As2 Bi1 Se1 Y4 (space group P2/m), neutral Y_Bi center, 32 atoms per supercell
functional: DFT-r2SCAN
density of states within about 0.4 eV of the Fermi energy: 0.486 states/eV per atom

As3 In8 P1 Sb4 (space group Pm), neutral V_As center (site 3 of 3), 32-atom simulation cell, with respect to the elemental phases
functional: MS0
remark: doubtful: it includes the strain energy of another functional's geometry
E_f: 2.42 eV

ordered Ta0.375Nb0.625P (space group Amm2), Mo_Nb center (site 3 of 4), substituted fraction x = 1/10
functional: N12
substitution energy: 0.68 eV

SiS (space group Cmc21), sheet, 1 layer
functional: MS-B86bl
theoretical electronic band gap: 0.68 eV

Al1 Au1 Ti1 (space group I4mm), (110) slab, 4.1 Å thick film
functional: rVV10+SOC
work function Φ: 4.55 eV

Ga1 In1 P1 Sb1 (space group Pmm2), (100) slab, 18.9 Å thick film
functional: SOGGA
ionisation energy: 4.38 eV

Cs2 F6 Ga1 Rb1 (space group Fm-3m), neutral V_Rb center, 40-atom simulation cell, with respect to the elemental phases
functional: DFT-PBEsol
E_f: 6.02 eV

Co1 Si2 Zr6 (space group P31m), Pt_Co center, substituted fraction x = 1/6
functional: DFT-r2SCAN
density of states within about 0.4 eV of the Fermi energy: 0.990 states/eV per atom

Co1 Ni1 Ru1 (space group I4mm), (110) slab, 10.8 Å thick film
functional: r²SCAN+rVV10
remark: doubtful: it includes the strain energy of another functional's geometry
surface energy σ: 2.76 J/m^2

Rh2CoAl4 (space group P4/mmm), Ag substituting for Rh (site 1 of 2), 1 in 8
functional: DFT-r2SCAN
substitution energy: 2.80 eV

La5FeAg2, (010) film, about 12 Å thick (on the ordered crystal's own axes)
functional: DFT-HSE06
density of states within about 0.2 eV of the Fermi energy: 0.724 states/eV per atom

Ge1 O8 Zr3 (space group P-43m)
functional: DFT (LDA)
remark: doubtful
harmonic mean of the directional hole effective masses: 2.598 mₑ

Au1 Ni4 Sc1 (space group F-43m), neutral V_Ni center, 24-atom simulation cell, with respect to the elemental phases
functional: DFT-PBEsol
E_f: 1.51 eV

RbFeS2 (space group Immm)
functional: DFT-r2SCAN
cell length a: 5.413 Å
unit cell dimension b: 6.937 Å
unit cell dimension c: 11.54 Å

YFeF6 (space group C2/m)
functional: r²SCAN+rVV10
cell length a: 5.304 Å
unit cell dimension c: 5.095 Å
calculated density: 4.135 g/cc
mean nearest-neighbor separation: 1.960 Å
interaxial angle β in the conventional cell: 101.4 °
avg. interlayer spacing: 3.922 Å

Cr4 Ge1 Se8 (space group F-43m)
functional: v2-sregTM
density of states within about 0.4 eV of the Fermi energy: 0.299 states/eV per atom
degree of spin polarisation around E_F: 66.81 %
largest on-site spin moment: 2.871 μB

CuI2O6 (space group P21), Au substituting for Cu, 1 in 4
functional: DFT-r2SCAN
cell length a: 5.723 Å
unit cell dimension b: 5.072 Å
unit cell dimension c: 9.466 Å
avg. dopant–NN distance (4 neighbors): 2.131 Å
ΔV_atom/V_atom: 2.974 %

Nb2 Te3 (space group P21/m), (010) slab, 8.9 Å thick film
functional: HISS
work function Φ: 4.95 eV

LiAlSe2 (space group Pna21), (010) surface, 12.4 Å film
functional: MGGAC
ionisation energy: 6.83 eV

B2 zirconium cobalt, (110) slab, 11.1 Å thick film
functional: PBEsol+DMFT
remark: not the ground state
maximum dynamically screened moment of a d shell in the paramagnetic state: 0.481 μB
largest instantaneous d-shell magnetic moment: 1.523 μB
ratio of the quasiparticle effective mass to the band mass: 1.542

Br2 Fe1 H4 O2 (space group C2/m)
functional: DFT-HSE06
theoretical occupied-unoccupied gap: 3.341 eV
largest on-site spin moment: 3.554 μB

Ag1 Al5 Ti4 (space group P4/mmm)
functional: r²SCAN+SOC
density of states within about 0.4 eV of the Fermi energy: 0.660 states/eV per atom

monoclinic Cu2SiS3, Fe_Si center, substituted fraction x = 1/6
functional: DFT-r2SCAN
cell length a: 6.323 Å
unit cell dimension b: 11.10 Å
unit cell dimension c: 6.322 Å
avg. dopant–NN distance (4 neighbors): 2.266 Å
ΔV_atom/V_atom: 0.578 %

Hf3Ru2Ni (space group P4/mmm), (110) surface, 9.0 Å film
functional: DFT-PBEsol
work function Φ: 4.31 eV

Pb6 S1 Se3 Te2 (space group P4mm), neutral Se_Te center (site 1 of 2), 24-atom simulation cell, with respect to the elemental phases
functional: DFT-PBEsol
E_f: -0.39 eV

Sc2CuGa2 (space group C2/m)
functional: DFT-PBEsol
remark: without LO-TO splitting
top zone-centre optical mode: 260 cm^-1

Rh3In (space group I4/mmm), (100) surface, 3.9 Å film
functional: PET-OMat-S (machine-learned potential)
surface energy σ: 1.64 J/m^2

NiNbGe2 (space group P4/nmm)
functional: HSE12s
density of states within about 0.2 eV of the Fermi energy: 0.203 states/eV per atom
degree of spin polarisation around E_F: -16.57 %
largest on-site spin moment: 0.755 μB

Ag1 Au8 Zn6 (space group R-3), (10-11) slab, 11.9 Å thick film
functional: r²SCAN+SOC
density of states within about 0.2 eV of the Fermi energy: 0.270 states/eV per atom

ordered GeSe0.5Te0.5 (space group Pmc21), 2D sheet, 3 layers thick
functional: r²SCAN+rVV10
remark: doubtful: the cells may differ in a second way, such as a distortion that only some of them made, so their differences needn't come from the stated change
electron affinity (EA): 3.95 eV

Ca1 Cu1 Mg1 (space group P4/nmm)
functional: BEEF-vdW
C33: 55.80 GPa
C44: 23.86 GPa
ν_H: 0.269

Pt3Ni5 (space group R3m), (11-20) surface, 6.6 Å film
functional: DFT-r2SCAN
remark: doubtful: it includes the strain energy of another functional's geometry
surface energy σ: 2.13 J/m^2